Computed values

tetragonal CuNaSe (P4/nmm), neutral Se vacancy, 24-atom cell, from the pure elements | GGA-PBEsol | formation enthalpy 2.65 eV
monoclinic AlSc3N4(010) slab (P2_1/m), 7.7 Å film | GGA-PBEsol | γ_surf 2.88 J/m^2
Zr2SnGeO8 (I-42m) | r²SCAN | stiffness matrix element C33 323.7 GPa | stiffness matrix element C44 44.81 GPa | highest Gamma-point phonon wavenumber of the calculated cell 749.4 cm^-1 | ν_H 0.345 | longitudinal wave velocity of the polycrystalline aggregate 7.053 km s⁻¹ | polycrystalline shear wave velocity 3.433 km s⁻¹
monoclinic CuCo2(001) slab (C2/m), 11.3 Å film | LDA | density of states within about 0.2 eV of the Fermi energy 0.947 states/eV per atom | near-E_F spin polarization -64.45 % | largest single-site spin moment (m_max) 1.746 Bohr magnetons